Simulation summary

## rhombohedral Si$_{5}$GeP$_{8}$ [R$\bar{3}$m]
optB86b-vdW results
remark: doubtful: it includes the strain energy of another functional's geometry
energy of mixing from Ge3P4 and Si3P4 in the Fd-3m structure: 12.29 meV/atom